{"compound": "amorphous InGaZnO4", "system": "Ga atom (bonded to 5 O; 3.71 Å from the defect) at an O vacancy holding one H (charge -1; as H on metal; the missing O was bonded to 3 In and 1 Zn; nearest metals Zn at 1.6 Å, In at 2.0 Å, In at 2.3 Å, In at 2.5 Å and Ga at 3.6 Å)", "method": "LAK on r2SCAN geometries", "remark": "such values missed their lab check; a learned potential made the glass; metals trap two of the electrons, and in HSE06 such forms are almost never as stable as charge +1", "quadrupole coupling C_Q of ⁷¹Ga [MHz]": -12.1}
{"compound": "amorphous Ga2O3", "system": "Ga atom (bonded to 4 O at 1.85 to 1.87 Å), defect-free, quenched sample 1", "method": "LAK on r2SCAN geometries", "remark": "such values missed their lab check; a learned potential made the glass; the sign means little, as η is near 1", "quadrupole coupling C_Q of ⁷¹Ga [MHz]": 19.7}
{"compound": "amorphous In-Ga-Zn oxide (In:Ga:Zn = 1:3:2)", "system": "Ga atom (with a share of the trapped electrons; neighbours O at 1.90, 1.92 and 1.95 Å; nearest metal Ga at 2.40 Å; 1.79 Å from the defect) at an O vacancy holding one H (charge -1; as H on metal; the missing O was bonded to 3 Ga; nearest metals Ga at 1.6 Å, Ga at 1.8 Å, Ga at 2.1 Å, Ga at 3.4 Å and Ga at 3.6 Å)", "method": "DFT-r2SCAN", "remark": "such values missed their lab check; a learned potential made the glass; metals trap two of the electrons, and in HSE06 such forms are almost never as stable as charge +1", "quadrupole coupling C_Q of ⁷¹Ga [MHz]": -23.6, "field-gradient asymmetry η": 0.69}
{"compound": "amorphous mixed oxide of indium, gallium and zinc in the atomic proportions 1:1:4", "system": "Ga atom (bonded to 4 O; 2.97 Å from the defect) at an O vacancy (charge +2; the missing O was bonded to 1 In and 3 Zn; nearest metals In at 1.6 Å, Zn at 2.5 Å, Zn at 2.5 Å, Zn at 2.7 Å and Ga at 3.0 Å)", "method": "HSE06 on r2SCAN geometries", "remark": "such values missed their lab check; a learned potential made the glass", "quadrupole coupling C_Q of ⁷¹Ga [MHz]": 9.7}